Calculated properties

According to rev-vdW-DF2, ordered Ge0.8Sn0.2 in No. 12 (remark: doubtful: it includes the strain energy of another functional's geometry) has a formation energy per atom of 0.03 eV/atom.
According to PBEsol, Ge3 Pd3 Ta1 Ti2 in No. 38 has a formation energy per atom of -0.65 eV/atom.
At the r2SCAN level, BiGaTeO6 in P312 shows a formation energy per atom of -1.49 eV/atom.
At the r2SCAN level, Cs1 F6 Os1 in No. 148 shows a formation energy per atom of -2.43 eV/atom.
According to HSE06, CaZnTe2 in P-31m has a formation energy per atom of -0.96 eV/atom.
According to r2SCAN, PoAlGaO4 in I-4m2 has a formation energy per atom of -1.88 eV/atom.
At the vdW-DF3-opt2 level, C2 Cu1 K1 in No. 123 shows a formation energy per atom of 0.26 eV/atom.
According to MS0, Ag1 Al3 As2 Se2 in No. 115 has a formation energy per atom of -0.64 eV/atom.
According to r2SCAN, Ga1 Mo1 Ni1 in No. 107 has a formation energy per atom of -0.14 eV/atom.
According to vdW-DF3-opt1, Cd3Mg3S2Se4 in P3m1 has a formation energy per atom of -1.02 eV/atom.
According to PBEsol, Hf1 Li2 Mg1 Se4 in No. 10 has a formation energy per atom of -1.30 eV/atom.
According to SCAN, PbCdSn2Te4 in P2/m (remark: doubtful: it includes the strain energy of another functional's geometry) has a formation energy per atom of -0.27 eV/atom.
According to LDA, Sr3STe2 in P-3m1 has a formation energy per atom of -1.94 eV/atom.
According to BEEF-vdW, Ba1 Ga2 Se4 in No. 66 has a formation energy per atom of -1.13 eV/atom.
At the SCAN level, C2 Si1 Ti1 in No. 115 shows a formation energy per atom of -0.17 eV/atom.
At the PBEsol+D3 level, Cl2 Se1 Zn2 in No. 164 shows a formation energy per atom of -0.87 eV/atom.